## lutetium scandium carbide Lu3ScC3 [Cc, No. 9]
HSE06 results
mean distance from Sc to its 3 nearest neighbours: 2.262 Å
mean distance from Lu to its 3 nearest neighbours: 2.359 Å